RbMoO3 in Pm-3m by r²SCAN (remark: the magnetic order is undecided) => magnetic moment per atom 0.03 μB per atom